| formula | symmetry | theory | result |
|---|---|---|---|
| ScPd₅In₂ | I4/mmm, #139 | DFT-r2SCAN | V/N 16.7 Å3/atom |
| SrGeF6 | Fm-3m | rev-vdW-DF2 | E_form -3.07 eV per atom |